{"formula": "tricarbonyl(1,3-cyclohexadiene)ruthenium adsorbed on bare Ru(0001)", "case": "molecular adsorbate, areal density 0.99 nm⁻²", "xc": "rev-vdW-DF2", "remark": "at best metastable, as a reacted form is lower in r2SCAN+rVV10", "shortest bond length between adsorbate Ru and surface Ru [Å]": 2.77}